PBE0-D3(BJ)//ωB97X-D3(BJ) run on the gas-phase ligand exchange Ti(N(CH3)2)3Cp + AlCl3 → Ti(N(CH3)2)3Cl + AlCpCl2 (remark: not checked against measurements; a lower saddle may exist; a far lower saddle may exist) finished: ΔH‡(298 K) relative to separated reactants on the singlet surface = -11.0 kJ mol⁻¹
ωB97M-V//ωB97X-D3(BJ) run on gas-phase reaction Ta(OH)I4 + H2O → Ta(OH)2I3 + HI (remark: this method missed its lab check on activation energies) finished: ΔH‡(298 K) relative to separated reactants on the singlet surface = 0.7 kJ mol⁻¹
PW6B95-D3(BJ)//ωB97X-D3(BJ) run on gas-phase addition MoO2Cl2 + SiCl(CH3)3 → MoO(Si(CH3)3(O))Cl3 (remark: not checked against measurements) finished: ΔH‡(298 K) relative to separated reactants on the singlet surface = 78.2 kJ mol⁻¹
ωB97M-V//ωB97X-D3(BJ) run on gas-phase reaction Hf(CH3CH(CH3)O)4 + SiH3NHSiH3 → Hf(CH3CH(CH3)O)3(N(SiH3)2) + CH3CH(CH3)OH, second reactant: a molecular model of an imide bridge; surface modeled: silicon nitride (remark: not checked against measurements; the saddle lies below the separated products) finished: ΔH‡(298 K) relative to separated reactants on the singlet surface = -5.5 kJ mol⁻¹
ωB97M-V//ωB97X-D3(BJ) run on bimolecular oxidative-addition reaction between PtCl2(CO)2(g) and PH3(g) producing PtH(PH2)Cl2(CO)2(g) (remark: this method missed its lab check on activation energies) finished: ΔH‡(298 K) relative to separated reactants on the singlet surface = 135.3 kJ mol⁻¹
r2SCAN-D4//ωB97X-D3(BJ) run on gas-phase abstraction Ru(acac)3 + H → Ru(CH3C(O)CHC(CH2)O)(acac)2 + H2, acac: acetylacetonate (remark: the same calculation in ωB97M-V missed its lab check on activation energies) finished: ΔH‡(298 K) relative to separated reactants on the triplet surface = -8.7 kJ mol⁻¹
ωB97M-V//ωB97X-D3(BJ) run on gas-phase reaction InHCl2 + H2 → InH2Cl + HCl (remark: this method missed its lab check on activation energies) finished: ΔH‡(298 K) relative to separated reactants on the singlet surface = 126.4 kJ mol⁻¹
CCSD(T)//ωB97X-D3(BJ) run on gas-phase ligand exchange between AlH2(CH3) and SiH4 to form AlH3 and SiH3CH3 (remark: not checked against measurements) finished: ΔH‡(298 K) relative to separated reactants on the singlet surface = 94.2 kJ mol⁻¹
r2SCAN-D4//ωB97X-D3(BJ) run on vapor-phase conversion of MoI4 to Mo(N(CH3)2)I3 by protonolysis with HN(CH3)2 (byproduct HI) (remark: the same calculation in ωB97M-V missed its lab check on activation energies; the saddle lies below the separated products) finished: ΔH‡(298 K) relative to separated reactants on the triplet surface = 15.7 kJ mol⁻¹
PBE0-D3(BJ)//ωB97X-D3(BJ) run on gas-phase ligand exchange between SiF2(CH2CH3)2 and Zn(C2H5)2 to form SiF(CH2CH3)3 and Zn(C2H5)F (remark: not checked against measurements) finished: ΔH‡(298 K) relative to separated reactants on the singlet surface = 105.9 kJ mol⁻¹
PW6B95-D3(BJ)//ωB97X-D3(BJ) run on the gas-phase protolysis SiCl2(CH3)2 + HCl → SiCl3CH3 + CH4 (remark: the same calculation in ωB97M-V missed its lab check on activation energies) finished: ΔH‡(298 K) relative to separated reactants on the singlet surface = 177.1 kJ mol⁻¹
ωB97M-V//ωB97X-D3(BJ) run on gas-phase reaction TaH2I3 + H2 → TaH3I2 + HI (remark: this method missed its lab check on activation energies; the saddle lies below the separated products) finished: ΔH‡(298 K) relative to separated reactants on the singlet surface = 128.1 kJ mol⁻¹
PW6B95-D3(BJ)//ωB97X-D3(BJ) run on gas-phase addition pathway from RuOF4 + N2H4 to Ru(NH2NH)(OH)F4 (remark: not checked against measurements; spin-contaminated) finished: ΔH‡(298 K) relative to separated reactants on the singlet surface = 2.3 kJ mol⁻¹
ωB97M-V//ωB97X-D3(BJ) run on gas-phase protolysis Ir(EtCp)(CO)2 + CH3OH → Ir(CH3O)(CO)2 + EtCpH, EtCpH: 1-ethylcyclopentadiene (remark: this method missed its lab check on activation energies; the saddle lies below the separated products; part of the path wasn't followed, so the barrier may be higher) finished: ΔH‡(298 K) relative to separated reactants on the singlet surface = 98.3 kJ mol⁻¹
PBE0-D3(BJ)//ωB97X-D3(BJ) run on gas-phase ligand exchange between PtCl2(CO)2 and Ga(CH3)3 to form Pt(CH3)Cl(CO)2 and Ga(CH3)2Cl (remark: not checked against measurements) finished: ΔH‡(298 K) relative to separated reactants on the singlet surface = 27.9 kJ mol⁻¹
ωB97M-V//ωB97X-D3(BJ) run on the gas-phase protolysis Al(CH3)2I + HI → Al(CH3)I2 + CH4 (remark: this method missed its lab check on activation energies) finished: ΔH‡(298 K) relative to separated reactants on the singlet surface = 18.2 kJ mol⁻¹